transition-state theory on ωB97M-V//r2SCAN+rVV10 run on a-SiO₂ (4.1 OH/nm²), methoxo(methyl)bis(methylcyclopentadienyl)hafnium adsorbed on a full inhibitor layer of acetic acid (bound by AcOH + OH* → C2H3O2* + H2O; 3.4 per nm²), in-plane cell area 1.45 nm² (remark: not checked against measurements; one patch of a glass that a learned potential made; the slab has a lower form; with estimated vibrations) finished: activation energy for molecular desorption from the Arrhenius equation at 250 °C = 0.86 eV, log10 of the first-order rate constant for molecular desorption in s⁻¹ at 150 °C = 8.4, log10 of the first-order rate constant for molecular desorption in s⁻¹ at 250 °C = 10.4, log10 of the first-order rate constant for molecular desorption in s⁻¹ at 350 °C = 11.7
transition-state theory on rev-vdW-DF2//r2SCAN+rVV10 run on amorphous Si3N4 with 4.3 NH2 and 4.3 NH per nm², MoO2Cl2 adsorbed on a full inhibitor layer of pinacolborane (bound by HBpin + H* → BC6H12O2* + H2; 1.7 per nm²), less one molecule per cell,, 1.16 nm² cell (remark: not checked against measurements; one patch of a glass that a learned potential made; the slab has a lower form; with estimated vibrations) finished: activation energy for molecular desorption from the Arrhenius equation at 400 °C = 1.32 eV, log10 of the first-order rate constant for molecular desorption in s⁻¹ at 250 °C = 4.8, log10 of the first-order rate constant for molecular desorption in s⁻¹ at 400 °C = 7.7, log10 of the first-order rate constant for molecular desorption in s⁻¹ at 550 °C = 9.5